{"formula": "bare amorphous HfO2", "case": "etch step CCl4(g) → CCl3 (near the surface, with no covalent bond to it) + Cl (on 1 Hf), where the CCl3 is held as a cation (CCl4 breaking its C-Cl bond), 1.19 nm² cell", "xc": "r2SCAN+rVV10", "remark": "one patch of a glass that a learned potential made", "Cl-C distance at the transition state (a bond that the reaction breaks) [Å]": 2.65, "lower bound on the transition state's imaginary frequency [cm-1]": 90}
{"formula": "amorphous In-Ga mixed oxide with a molar In-to-Ga ratio of 1:1", "case": "O atom (bonded to 2 In and 1 Ga; 3.80 Å from the defect) at an O vacancy (charge +2; the missing O was bonded to 3 In and 1 Ga; nearest metals In at 2.2 Å, Ga at 2.3 Å, In at 2.5 Å, In at 2.6 Å and Ga at 3.8 Å)", "xc": "r2SCAN", "remark": "not checked against measurements; a learned potential made the glass; without the cell's charged background, about 0.2 eV higher per unit of positive charge; with the core hole its sign may differ", "initial-state O 1s binding-energy shift (relative to its element's mean in the defect-free film) [eV]": -0.44, "initial-state O 1s binding-energy shift (relative to the same atom without the defect) [eV]": 0.14}
{"formula": "c-Si", "case": "interstitial Sc atom, overall spin moment 1 μB when the defect charge is +2, 2 μB when it is +1", "xc": "DD-r2SCAN", "remark": "the spin is unsure; such values missed their lab check", "emission width at 0 K (electron capture at charge +2) [eV]": 0.09, "emission width at 0 K (hole capture at charge +1) [eV]": 0.10}
{"formula": "amorphous InGaZnO₄ bearing 6.9 OH groups per square nanometer", "case": "surface Zn atom (bonded to 4 O, and to O of the adsorbate; 2.5 Å below the adsorbate-free surface's top heavy atom) beside reacted CO2 (turned into CHO3 (with OH from the slab, on In and Zn)), at a coverage of 0.86/nm²", "xc": "PBEsol ΔSCF on r2SCAN+rVV10 geometries", "remark": "its lab check passed, but had no case like this; one small patch, and a learned potential made the glass; the surface is metastable, as it has a lower form; its calibration, in a metal, may not carry over; other products may be lower", "core-level Zn 2p3/2 binding energy (from the vacuum level of the adsorbate-free surface, calibrated to one measured line) [eV]": 1025.89}
{"formula": "Cu3Au-type Ir₃Hf", "case": "relaxed using the r2SCAN functional", "xc": "HSE06 + Boltzmann transport with a constant mean free path", "remark": "the same calculation in r2SCAN missed its lab check", "ordinary weak-field Hall coefficient at 295 K (negative if electron-like) [×10⁻¹⁰ m³/C]": 2.31}
{"formula": "monoclinic (P21/c) HfO2 with Zr on 25% of the cation sites, with the dopants filling adjacent cation planes in turn, normal to the polar phase's c axis", "case": "stress-free, Hf24Zr8O64 cell", "xc": "HSE06", "calculated band gap (counting any defect levels) [eV]": 5.54}
{"formula": "Si-terminated Mo₃Si(110) with one Mo atom 4.1 Å below the surface replaced by Al", "xc": "rev-vdW-DF2", "remark": "this method missed its lab check on pure metals", "substitution energy (Al taken from solid Al, Mo returned to solid Mo) [eV]": 0.74}
{"formula": "C54 TiSi2", "sg": "Fddd", "case": "(011) top surface, current along [100], single crystal with fully diffuse surfaces, with a the shortest axis and c the longest", "xc": "r2SCAN + a Boltzmann size-effect model", "remark": "not checked against measurements; its bulk resistivity comes from a calculation that missed its lab check", "thin-film resistivity at 295 K (5 nm thick) [μΩ cm]": 20.5, "thin-film resistivity at 295 K (10 nm thick) [μΩ cm]": 15.6, "thin-film resistivity at 295 K (20 nm thick) [μΩ cm]": 12.9}
{"formula": "the aqueous cleavage of the Si-H bond of Si(SiH3)F2-H (a cluster model of silicon) by HF2⁻", "case": "3 further explicit waters, etchant at 1 mol/L, associative path", "xc": "LC-ωPBE-D3(BJ)/SMD//B3LYP-D4", "remark": "this method missed its lab check", "Gibbs energy barrier at 25 °C (largest rise from the reactants or any minimum reached first) [kJ/mol]": 41.0, "log10 of the Eyring rate per bond in s⁻¹ (25 °C, 1 mol/L of etchant)": 5.6}
{"formula": "an isolated pair of neutral Rb and La atoms", "case": "lowest electronic state found, head-on collision, by centre-of-mass energy", "xc": "scalar-relativistic LDA", "remark": "not checked against measurements", "distance of closest approach (at 1 eV) [Å]": 2.414, "distance of closest approach (at 3 eV) [Å]": 2.204, "distance of closest approach (at 10 eV) [Å]": 1.906, "distance of closest approach (at 30 eV) [Å]": 1.595, "distance of closest approach (at 100 eV) [Å]": 1.257, "distance of closest approach (at 300 eV) [Å]": 0.961}
{"formula": "the aqueous cleavage of the Si-N bond of Si(NHSiH3)2(NH2)-NH2 (a cluster model of silicon nitride) by HF with H3O⁺", "case": "3 further explicit waters, etchant at 1 mol/L, its parts already together, associative path", "xc": "ωB97M-V/C-PCM//B3LYP-D4", "remark": "this method missed its lab check; rough, as its top isn't a saddle; ωB97M-V's Si-N barriers are far below those from measured etch rates", "Gibbs energy barrier at 25 °C (largest rise from the reactants or any minimum reached first) [kJ/mol]": 32.9, "log10 of the Eyring rate per bond in s⁻¹ (25 °C, 1 mol/L of preassociated etchant)": 7.0}
{"formula": "oxygen vacancy with incorporated nitrogen near the interface between amorphous HfO₂ and the amorphous In₂O₃ beneath it", "case": "distance from interface 1 into the amorphous HfO₂: 5.4 Å", "xc": "HSE06", "remark": "one site in one model; a nearby site is lower; a lower state of another sort isn't counted; a lower structure may be missing; not checked against measurements", "binding energy (positive if bound) relative to a free N atom (Fermi level at the CBM of amorphous In2O3) [eV]": 3.68}